Computed values

When Li₂CuNbO₄ in P6̄m2 is calculated with MACE-MPA-0 (machine-learned potential), the elastic tensor component C11 is 131.4 GPa, the elastic tensor component C12 is 194.1 GPa, the elastic tensor component C13 is 37.74 GPa, the elastic tensor component C33 is 49.89 GPa and the elastic tensor component C44 is 27.78 GPa.
When K₈LiAlP₄ in C2/m (under biaxial strain of +1.5% in the (010) plane, other dimensions fixed) is calculated with GGA-PBE, the strain energy is 1.469 meV/atom and the ⟨σ_∥⟩ (tension positive) is 0.463 GPa.
When LuTlPI in R3m is calculated with TASK, the average electron effective mass is 0.78 m₀.
We ran PBE+U on Eu₂Os₃Ga₁₀ in P4/mbm and found that its formation energy from the elements is -0.26 eV atom⁻¹.
We ran GGA-PBEsol on ZnMnAs in P4/nmm and found that its calculated density is 6.593 g/cm³, its average nearest-neighbour interatomic distance is 2.503 Å, its lattice parameter a is 4.289 Å, its unit-cell parameter c is 5.346 Å and its average nearest-neighbor distance at the 10-coordinate Zn site is 2.793 Å.
When RbMgFeF₆ in Imma is calculated with PBE+U, the net magnetic moment μ is 0.00 μB/atom.
When SrMgNi₄O₈ in I4̄m2 (in the ferromagnetic phase) is calculated with GGA-PBEsol, the formation energy from the elements is -1.36 eV atom⁻¹.
We ran PET-OMAD-S (machine-learned potential) on B2 LaMg in Pm3̄m (+1% biaxial strain parallel to (110)) and found that its strain energy is 1.146 meV/atom and its ⟨σ_∥⟩ (tension positive) is 0.630 GPa.